Computed values

orthorhombic Al₄Cu₂Pt [No. 65] was studied in DFT (r2SCAN), where its Debye temperature Θ_D from the average sound velocity equals 449.3 K. Sr2YScNi4Zn2 [C222] was studied in DFT-PBEsol, where its Debye temperature Θ_D from the average sound velocity equals 265.2 K. Within DFT-PBEsol, hexagonal SnBaTeO₆ [No. 188] is found to have a Debye temperature Θ_D from the average sound velocity of 341.8 K. In2Ga2AlSb5 [Imm2] was studied in DFT-PBEsol, where its Debye temperature Θ_D from the average sound velocity equals 230.9 K. Within DFT-PBEsol, tetragonal Au₂NiMo [No. 99] is found to have a Debye temperature Θ_D from the average sound velocity of 275.9 K. Zr3MoCN3 [Amm2] was studied in DFT-PBEsol, where its Debye temperature Θ_D from the average sound velocity equals 683.5 K. Within DFT-PBEsol, CrIr5 [Cmmm] is found to have a Debye temperature Θ_D from the average sound velocity of 469.2 K. Within DFT-PBEsol, orthorhombic IrNb₅ [No. 65] is found to have a Debye temperature Θ_D from the average sound velocity of 367.9 K. Within PET-OMat-S (machine-learned potential), triclinic Ga₅InP₄As₂ [No. 1] is found to have a Debye temperature Θ_D from the average sound velocity of 352.9 K. orthorhombic NbWSiGe [No. 25] was studied in DFT-PBEsol, where its Debye temperature Θ_D from the average sound velocity equals 317.5 K. Within DFT-PBEsol, cubic AuMoHf₂ [No. 225] is found to have a Debye temperature Θ_D from the average sound velocity of 254.0 K. tetragonal CuAg₂Mg [No. 139] was studied in DFT-PBEsol, where its Debye temperature Θ_D from the average sound velocity equals 270.9 K. Within MACE-MPA-0 (machine-learned potential), orthorhombic AuZnSrBa₃ [No. 25] is found to have a Debye temperature Θ_D from the average sound velocity of 112.1 K. monoclinic AlGa₃SbP₃ [No. 6] was studied in MACE-MPA-0 (machine-learned potential), where its Debye temperature Θ_D from the average sound velocity equals 345.7 K. trigonal ZrHfY [No. 156] was studied in DFT-PBEsol, where its Debye temperature Θ_D from the average sound velocity equals 220.1 K. NaLiBe2P2 [P-3m1] was studied in DFT (r2SCAN), where its Debye temperature Θ_D from the average sound velocity equals 626.4 K. Within DFT-PBEsol, rhombohedral Pb₃Mg₂S₃Se₂ [No. 166] is found to have a Debye temperature Θ_D from the average sound velocity of 254.6 K. monoclinic Ag₂N₂C₂SO [No. 6] was studied in DFT (LDA), where its Debye temperature Θ_D from the average sound velocity equals 133.6 K. triclinic Al₂MgCa₂Se₆ [No. 1] was studied in DFT-PBEsol, where its Debye temperature Θ_D from the average sound velocity equals 192.1 K. rhombohedral Li₂CsAsBr₆ [No. 148] was studied in DFT-PBEsol, where its Debye temperature Θ_D from the average sound velocity equals 145.0 K. Within DFT (r2SCAN), orthorhombic SiO₂ (silica) [No. 40] is found to have a Debye temperature Θ_D from the average sound velocity of 496.6 K. In the lab, SiO2 (hexagonal, P3121) shows a Debye temperature of 602 K (from elastic constants, from elastic data). Within hybrid DFT (HSE06), V5Ga [Cmmm] is found to have a Debye temperature Θ_D from the average sound velocity of 476.2 K. tetragonal AlP (aluminum phosphide) [No. 107] was studied in DFT-PBEsol, where its Debye temperature Θ_D from the average sound velocity equals 490.7 K. In experiments on AlP (F-43m), the Debye temperature is 687 K (300 K). Cu2InBSe4 [I-4] was studied in DFT-PBEsol, where its Debye temperature Θ_D from the average sound velocity equals 284.2 K. tetragonal Zn₂CuRu [No. 123] was studied in hybrid DFT (HSE06), where its Debye temperature Θ_D from the average sound velocity equals 409.7 K. Within DFT-PBEsol, cubic RhAgRbKF₆ [No. 216] is found to have a Debye temperature Θ_D from the average sound velocity of 226.1 K. Within DFT-PBEsol, tetragonal Ta₂BaK₂O₇ [No. 139] is found to have a Debye temperature Θ_D from the average sound velocity of 410.4 K. monoclinic LaWN₃ (lanthanum tungsten nitride) [No. 11] was studied in DFT (r2SCAN), where its Debye temperature Θ_D from the average sound velocity equals 325.2 K. B3NP2 [Imm2] was studied in PET-OMAD-S (machine-learned potential), where its Debye temperature Θ_D from the average sound velocity equals 1125 K. CdSnAsBi [I212121] was studied in DFT-PBEsol, where its Debye temperature Θ_D from the average sound velocity equals 161.0 K. Within HSEsol, tetragonal BiGa₂Ir₄Nb₄Sb [No. 82] is found to have a Debye temperature Θ_D from the average sound velocity of 331.3 K. Within DFT-PBEsol, rhombohedral Sc₂SbTe [No. 166] is found to have a Debye temperature Θ_D from the average sound velocity of 295.5 K.